Computed values

gas-phase reaction Zn(OtBu)2 + NH3 → Zn(NH2)(OtBu) + tBuOH by transition-state theory on PBE0-D3(BJ) (remark: not checked against measurements; the saddle lies below the separated products; the reactants first form a complex; the barrier from the reactants' complex may be much higher) → lg(k′/s⁻¹) at 200 °C and 100 Pa coreactant partial pressure, pseudo-first-order 2.9, lg(k′/s⁻¹) at 300 °C and 100 Pa coreactant partial pressure, pseudo-first-order 2.8, lg(k′/s⁻¹) at 400 °C and 100 Pa coreactant partial pressure, pseudo-first-order 2.7
the gas-phase reaction AsBr3 + H2O → AsBr2(OH) + HBr by transition-state theory on ωB97M(2)//PBE0-D3(BJ) (remark: not checked against measurements; the barrier from the reactants' complex may be much higher) → lg(k′/s⁻¹) at 200 °C and 100 Pa coreactant partial pressure, pseudo-first-order -4.5, lg(k′/s⁻¹) at 300 °C and 100 Pa coreactant partial pressure, pseudo-first-order -3.2, lg(k′/s⁻¹) at 400 °C and 100 Pa coreactant partial pressure, pseudo-first-order -2.3
gas-phase reaction La(OiPr)3 + NH3 → La(NH2)(OiPr)2 + iPrOH by transition-state theory on r2SCAN-D4//PBE0-D3(BJ) (remark: not checked against measurements; the saddle lies below the separated products; the reactants first form a complex; the barrier from the reactants' complex may be much higher) → lg(k′/s⁻¹) at 200 °C and 100 Pa coreactant partial pressure, pseudo-first-order -1.1, lg(k′/s⁻¹) at 300 °C and 100 Pa coreactant partial pressure, pseudo-first-order 0.7, lg(k′/s⁻¹) at 400 °C and 100 Pa coreactant partial pressure, pseudo-first-order 2.0
gas-phase reaction SiMe3(NC4H8) + HF → SiMe2F(NC4H8) + CH4, NC4H8: pyrrolidino by transition-state theory on r2SCAN-D4//PBE0-D3(BJ) (remark: not checked against measurements; the barrier from the reactants' complex may be much higher) → lg(k′/s⁻¹) at 200 °C and 100 Pa coreactant partial pressure, pseudo-first-order -10.2, lg(k′/s⁻¹) at 300 °C and 100 Pa coreactant partial pressure, pseudo-first-order -8.1, lg(k′/s⁻¹) at 400 °C and 100 Pa coreactant partial pressure, pseudo-first-order -6.6
the gas-phase reaction Ru(hfac)3 + H2O → Ru(OH)(hfac)2 + Hhfac, hfac: hexafluoroacetylacetonato by transition-state theory on ωB97M-V//PBE0-D3(BJ) (remark: not checked against measurements; the saddle lies below the separated products; a lower saddle may have been missed; the barrier from the reactants' complex may be much higher) → lg(k′/s⁻¹) at 200 °C and 100 Pa coreactant partial pressure, pseudo-first-order -8.3, lg(k′/s⁻¹) at 300 °C and 100 Pa coreactant partial pressure, pseudo-first-order -6.4, lg(k′/s⁻¹) at 400 °C and 100 Pa coreactant partial pressure, pseudo-first-order -5.1
the gas-phase reaction IrF3 + H2 → IrHF2 + HF by transition-state theory on r2SCAN-D4//PBE0-D3(BJ) (remark: not checked against measurements; oxidative addition wasn't searched) → lg(k′/s⁻¹) at 200 °C and 100 Pa coreactant partial pressure, pseudo-first-order 3.3, lg(k′/s⁻¹) at 300 °C and 100 Pa coreactant partial pressure, pseudo-first-order 3.4, lg(k′/s⁻¹) at 400 °C and 100 Pa coreactant partial pressure, pseudo-first-order 3.5
gas-phase reaction PCl3 + H2O → PCl2(OH) + HCl by transition-state theory on ωB97M(2)//PBE0-D3(BJ) (remark: not checked against measurements; the barrier from the reactants' complex may be much higher) → lg(k′/s⁻¹) at 200 °C and 100 Pa coreactant partial pressure, pseudo-first-order -17.6, lg(k′/s⁻¹) at 300 °C and 100 Pa coreactant partial pressure, pseudo-first-order -14.0, lg(k′/s⁻¹) at 400 °C and 100 Pa coreactant partial pressure, pseudo-first-order -11.5
gas-phase reaction B(OMe)3 + NH3 → B(NH2)(OMe)2 + MeOH by transition-state theory on PBE0-D3(BJ) (remark: not checked against measurements; the barrier from the reactants' complex may be much higher) → lg(k′/s⁻¹) at 200 °C and 100 Pa coreactant partial pressure, pseudo-first-order -8.2, lg(k′/s⁻¹) at 300 °C and 100 Pa coreactant partial pressure, pseudo-first-order -6.3, lg(k′/s⁻¹) at 400 °C and 100 Pa coreactant partial pressure, pseudo-first-order -4.9